WC run on MgS2SeZn2 (Imm2), Al replacing Mg, 1/9 substitution finished: theoretical largest eigenvalue gap in the neighborhood of the Fermi level = 2.040 eV, theoretical gap between the highest occupied and lowest unoccupied levels = 0.000 eV
HSE06 run on YGa2AlN4 (yttrium gallium aluminum nitride) (Pmm2), neutral Y-on-Ga antisite, 32 atoms/cell finished: theoretical largest eigenvalue gap in the neighborhood of the Fermi level = 3.011 eV, theoretical gap between the highest occupied and lowest unoccupied levels = 3.011 eV
HSE06 run on Ta2VO6 (tantalum vanadium oxide) (P42/mnm), Ti replacing Ta, 1/8 substitution (remark: not the ground state; doubtful) finished: theoretical largest eigenvalue gap in the neighborhood of the Fermi level = 0.811 eV
RS-DDH run on ordered YOBr0.5I0.5 (P4mm), Se replacing Br, 1/4 substitution finished: theoretical largest eigenvalue gap in the neighborhood of the Fermi level = 3.036 eV, theoretical gap between the highest occupied and lowest unoccupied levels = 1.813 eV, total magnetic moment per cell = 1 μ_B